crystal, space group, system, functional, remark, defect formation enthalpy ΔHf [eV]
NiCuAl₂, "P4/mmm, No. 123", "Cu_Al[0] defect, 32-atom host supercell, chemical potentials taken from the elemental phases", PW91, doubtful: it includes the strain energy of another functional's geometry, 0.43